Simulation summary

compound & symmetry & theory & mean distance from the Cd site to its 6 nearest neighbours [Å] \\
\hline
Cd2SeTe & C2/m & GGA-PBEsol & 2.919 \\
CdGe2SiS5 & Cm & GGA-PBE & 2.721 \\
CdSr$_{2}$TeO$_{6}$ & C2/m, monoclinic & GGA-PBEsol & 2.263 \\
CdSn$_{2}$SeTe$_{2}$ & P2$_{1}$/m, monoclinic & GGA-PBE & 3.011 \\